ferroelectric orthorhombic hafnium oxide, scandium substituting for hafnium (Sc_Hf), charge +1, spin 1, about C1 symmetry, nucleus: Sc with 7 O at 2.08 to 2.28 Å, part of the defect, 2.15 Å from the atom with the most spin by PBEsol on HSE06 geometries (remark: transition-metal guests' couplings missed their lab check; a lower, rearranged state exists; the electron may be partly the host's own) => a_iso(⁴⁵Sc) -8.23 MHz, axial ⁴⁵Sc HFC parameter b (A_∥ = A_iso + 2b) 0.35 MHz
amorphous Si4O5N2, one H2O molecule, at one cell's bottleneck, in a ring of 7 Si, 3 N and 4 O atoms, centred 2.07 Å from the nearest atom of the undisturbed glass, closest contact H to O 1.73 Å by r2SCAN on r2SCAN+rVV10 geometries (remark: not checked against measurements; a learned potential made the glass; for the intact gas, which may also react with the glass; a lower path may be missing) => permeation energy barrier ΔE_perm (top of the easiest pathway through the glass, with the free gas as zero) 1.17 eV, energy barrier for diffusion along the easiest path through the glass (highest point minus lowest-energy site) 1.66 eV
hexagonal SiC (silicon carbide) [P6_3mc], recoiling Si atom, 4H polytype, on one of the polytype's inequivalent sites, bonded to 4 C, 192-atom cell at 0 K, kicked along [1 -0.61 -0.39 0.7], 33° from pointing at a bonded neighbour, on a line that passes 0.7 Å from the Si atom 3.0 Å ahead by r2SCAN molecular dynamics => peak kinetic energy of any non-PKA atom (88.7 eV recoil) 24.0 eV
solid Fe2(C4H14NSi2)4 (C4H14NSi2 has SMILES C[SiH](C)[N-][SiH](C)C), molecular crystal, space group P-1, 1 formula unit per primitive cell by rev-vdW-DF2 (remark: this method missed its lab check on differences between like compounds; melting and decomposition are ignored; this method overstates metal-organics' vapor pressures, on average over tenfold; the crystal's bond lengths may be wrong, to judge by measurements; this functional's sublimation energies depend on the pseudopotentials) => vapour pressure at 25 °C expressed as log₁₀(p/Pa) -9.0, vapour pressure at 150 °C expressed as log₁₀(p/Pa) -0.4, vapour pressure at 200 °C expressed as log₁₀(p/Pa) 1.7, vapour pressure at 250 °C expressed as log₁₀(p/Pa) 3.5, sublimation point at 1 Torr 484 K
CdI2-type PbBr2 bilayer with antiparallel AbC AcB stacking, sites lettered from the bottom, anions in capitals by rev-vdW-DF2 (remark: not checked against measurements) => electrostatic potential difference (vacuum above minus vacuum below) -24.2 mV, interlayer shear mode frequency in the rigid-layer approximation 13.0 1/cm, out-of-plane rigid-layer mode frequency 21.9 1/cm, average electrostatic potential at the top-layer atoms relative to the bottom-layer atoms -26.7 mV
amorphous Ga-Zn oxide (Ga:Zn = 1:5), Zn atom (bonded to 4 O; 3.24 Å from the defect) at an O vacancy (charge +2; the missing O was bonded to 2 Ga and 1 Zn; nearest metals Zn at 2.3 Å, Ga at 2.9 Å, Ga at 2.9 Å, Zn at 3.0 Å and Zn at 3.2 Å) by r2SCAN (remark: such values missed their lab check; a learned potential made the glass; includes a lasting rearrangement of the glass; the sign means little, as η is near 1) => zinc-67 quadrupolar coupling C_Q 31.4 MHz, η_Q 0.96
hexagonal Ta5N6 [P6_3/mcm], migration of the hydrogen interstitial, no tunneling, in the fastest direction, along [001], under 1 bar of H2, as if the solution stayed dilute and no compound formed by PBEsol + harmonic transition-state theory on rescaled r2SCAN geometries and vibrations (remark: not checked against measurements; the real crystal is probably full of vacancies, unlike this ideal one) => log10 permeability in atoms/(m·s) at 100 °C -7.6, log10 permeability in atoms/(m·s) at 400 °C 4.4, log10 permeability in atoms/(m·s) at 800 °C 9.9
aqueous reaction of water with the WO3 model cluster WO2(OH)-OWO2OH that breaks the W–O bond, no further explicit waters, etchant at 1 mol/L, hydrolysis by ωB97M-V/C-PCM//B3LYP-D4 (remark: this method missed its lab check; includes the metal's uptake of water; the metal may hold too few waters; forms with a further bridge, which can be much lower, were left out) => G_rel of the reactant complex (RC) at 25 °C, with the infinitely separated reactants set to zero -9.3 kJ/mol, ΔG(separated reactants → TS) at 25 °C for W–O rupture 20.4 kJ/mol, ΔG of the product complex vs. separated reactants (25 °C) 45.3 kJ/mol
indium zinc oxide (amorphous, 1 In per 5 Zn), In atom (bonded to 4 O; 3.93 Å from the defect) at an O vacancy (charge 0; the missing O was bonded to 2 In and 2 Zn; nearest metals In at 1.2 Å, Zn at 2.0 Å, In at 2.5 Å, Zn at 2.7 Å and Zn at 3.6 Å) by HSE06 on r2SCAN geometries (remark: such values missed their lab check, which had only other elements; a learned potential made the glass) => indium-115 quadrupolar coupling C_Q -182 MHz
Mg on Ti's site in amorphous Ti35Al15N50, mean over sites by RPBE on r2SCAN geometries (remark: not checked against measurements; a learned potential made the glass) => energy of substitution with Mg and Ti chemical potentials taken from the bulk elements 1.02 eV
Re_4 cluster on an h-BN monolayer, lowest flat-lying form by r2SCAN+rVV10 (remark: the flat form isn't level) => shortest Re-Re distance in the cluster 2.25 Å, shortest bond length to surface N 2.42 Å, q_B(cluster) 0.18 e, net spin magnetization of the cluster by Hirshfeld partitioning 0.0 Bohr magnetons, adhesion energy relative to the free cluster frozen in its supported geometry (positive = bound) 1.39 eV
initially clean β-Si3N4(10-10) surface after adsorption of 4.5 HBr molecules per nm², 1.32 nm² cell by RPBE//r2SCAN+rVV10 (remark: a rebuilt layer, which a real surface needn't reach) => ΔV_vac relative to the unmodified surface, referenced to the bulk-like potential in the slab interior -0.41 eV